Simulation summary

Formula	Space group	Functional	Result
CaICl2	P2/m	r²SCAN+rVV10	volume 34.0 Å³/atom
Mo3Se2S4	Amm2	r²SCAN+rVV10	crystal density 5.08 g/cm^3; decomposition energy (negative if stable) 29 meV/atom; cohesive energy of the solid 4.85 eV per atom
HgTaS2	P6_3/mmc	rev-vdW-DF2	computed electronic band gap 0.00 eV
Ca2CuZn2P3	P6_3/mmc	r²SCAN+rVV10	decomposition energy (negative if stable) -1 meV/atom
CaClF3	Amm2	r2SCAN meta-GGA	frequency of the highest optical mode at q = 0 neglecting LO–TO splitting 491 cm⁻¹; position of the strongest Raman peak between 120 and 400 cm⁻¹ 162 cm⁻¹; Raman scattering efficiency of the strongest peak in the 120–400 cm⁻¹ range 102.4 10⁻⁹ per cm and steradian; total Raman dS/dΩ (non-LO modes, 120–400 cm⁻¹) 139.1 10⁻⁹ per cm and steradian; area of the dominant Raman band in the 120–400 cm⁻¹ window normalised to the whole-spectrum area 24 %
SrCaO2	I4_1/amd	r2SCAN meta-GGA	electron effective mass 0.56 m_0
YbHg3	P63/mmc	DFT (PBEsol)	temperature coefficient of the phonon-limited resistivity at 300 K 0.34 % per K
U4PdGa12	Im-3m	r2SCAN meta-GGA	net magnetization 0.00 μB/atom